Computed values

* bare Ru(0001) surface, surface Ru atom (bonded to 9 Ru, and to F of the adsorbate; level with the adsorbate-free surface's top heavy atom; one of 7 alike) beside the adsorbed product of the step WF6 → WF5* + F*, areal coverage of 0.99 per square nanometer: r2SCAN ΔSCF on r2SCAN+rVV10 geometries (remark: its lab check passed, but had no case like this; the product may have lower forms) core-level Ru 3d5/2 binding energy (from the Fermi level, calibrated to one measured line) 279.76 eV, core-level Ru 3d5/2 binding-energy shift (relative to the substrate's own line) -0.24 eV, initial-state part of the Ru 3d5/2 shift (relative to the substrate's own line) -0.17 eV, final-state (screening) part of the Ru 3d5/2 shift (relative to the substrate's own line) -0.07 eV
* bare RuAl(110), surface Ru atom (bonded to 6 Al and 4 Ru, and to F of the adsorbate; level with the adsorbate-free surface's top heavy atom; one of 2 alike) beside reacted MoF6 (split into F5Mo (on Al and Ru) and F (on Al and Ru)), coverage 1.00 per nm²: RPBE ΔSCF on r2SCAN+rVV10 geometries (remark: its lab check passed, but had no case like this; its calibration, in a metal, may not carry over; other products may be lower) core-level Ru 3d5/2 binding energy (from the Fermi level, calibrated to one measured line) 278.56 eV